DFT results

tetragonal CdCo<sub>3</sub>Al<sub>2</sub> in P4/mmm, #123 was studied in AM05, where its enthalpy of formation equals -0.29 eV per atom.

triclinic Hf<sub>3</sub>ZrO<sub>8</sub> in P1, #1 was studied in MACE-MPA-0 (machine-learned potential), where its enthalpy of formation equals -3.68 eV per atom.

Within optB88-vdW, tetragonal CaRhP in I4<sub>1</sub>md, #109 is found to have an enthalpy of formation of -1.06 eV per atom.

Within AM05, tetragonal RuRh<sub>2</sub>Al<sub>3</sub> in P4/mmm, #123 is found to have an enthalpy of formation of -0.97 eV per atom.

rhombohedral NaZr<sub>2</sub>PTe<sub>2</sub> in R-3m, #166 was studied in LDA, where its enthalpy of formation equals -1.24 eV per atom.

Within HSE06, orthorhombic Fe<sub>6</sub>Sn<sub>3</sub>SiGe<sub>2</sub> in Immm, #71 is found to have an enthalpy of formation of 0.80 eV per atom.

Within PET-MAD-S 1.6 (machine-learned potential), rhombohedral In<sub>2</sub>Ga<sub>3</sub>NAs<sub>4</sub> in R3m, #160 is found to have an enthalpy of formation of -0.29 eV per atom.

orthorhombic Cs<sub>2</sub>SeS<sub>2</sub> in Cmc2<sub>1</sub>, #36 was studied in PBEsol, where its enthalpy of formation equals -0.87 eV per atom.